DFT results

Compound	Symmetry	System	measured	Theory	Remark	Result
Mo2N	R-3m	applied [0001]–[1-100] shear of +2.25%	-	DFT-PBEsol	-	D(E) averaged from about 0.2 eV below to about 0.2 eV above EF 0.561 states/eV per atom; Fermi velocity averaged over the Fermi surface 4.148 10⁵ m/s; strain energy Es 2.055 meV per atom; shear stress 2.570 GPa
Cr2CuS4	C2/m	-	Cr2CuS4 (normal spinel, Fd-3m): saturation moment per atom = 0.654 μB	DFT-PBE	not the ground state	net magnetic moment μ 0.35 μB per atom